First-principles data

When Ca6AuAg (space group #139) is calculated with PET-OMAD-S (machine-learned potential), the incompressibility is 26 GPa.